carbon-doped oxide (SiCOH) with two CH3 for every three Si (amorphous Si27C18O45H54 model), reaction Si-CH3 + HF → Si-F + CH4 of one molecule with one Si-CH3 bond, at one 1.83 Å bond picked for a low transition state, with the attacked Si bonded to 3 O and 1 C, and the leaving C to 3 H and 1 Si at angles of 110°, 111° and 113° to the bond by transition-state theory on r²SCAN+rVV10 (remark: not checked against measurements; the glass is a bond-switching model; no tunnelling or back reaction) → log10(A/s⁻¹) at 900 °C (ZPE term included in A) 12.5